formula, space group, case, theory, remark, result
FeSi-type ruthenium monosilicide, -, "point defect In_Si, Δμ at the growth limit of lowest defect ΔH_f", r²SCAN with HSE06 band edges, -, defect formation energy at the valence band maximum (q = 0) 1.75 eV; defect formation energy at the valence band maximum (q = -1) 1.76 eV
AgCdCuSe4Sn, I-4, "point defect Sb_Sn, Δμ at the growth limit of lowest defect ΔH_f", r²SCAN+rVV10 with HSE06 band edges, -, defect formation energy at the valence band maximum (q = +1) 0.31 eV; defect formation energy at the valence band maximum (q = 0) 0.76 eV; defect formation energy at the valence band maximum (q = -1) 1.55 eV
theta-aluminum(III) oxide, -, "point defect Be_Al, Wyckoff 4i, x = 0.09, y = 0, z = 0.3, growth conditions giving the defect its lowest formation energy", r²SCAN with HSE06 band edges, further charges may be stable, defect formation energy at the valence band maximum (q = +1) 2.52 eV; defect formation energy at the valence band maximum (q = 0) 1.71 eV; defect formation energy at the valence band maximum (q = -1) 3.66 eV
NiAs-type magnesium telluride, -, "point defect Al_Mg, Δμ at the growth limit of lowest defect ΔH_f", r²SCAN+rVV10 with HSE06 band edges, further charges may be stable, defect formation energy at the valence band maximum (q = +1) -0.34 eV; defect formation energy at the valence band maximum (q = -1) 2.85 eV